First-principles data

formula, space group, functional, E_form [eV/atom]
Be3Ni2Si, No. 164, PBEsol, -0.39
ordered RbGa0.5Al0.5Sn2, No. 5, r2SCAN, -0.17
ZnCuCsTe2, No. 119, r2SCAN, -0.67
Ac4GeS3, No. 139, r2SCAN, -2.02
BiPbTe4, No. 164, r2SCAN, -0.25
CuNd2SbSe5, No. 62, r2SCAN+rVV10, -1.28
Cs4ZnSb2, R-3m, r2SCAN+rVV10, -0.59
MgHgSb4, F222, r2SCAN+rVV10, -0.07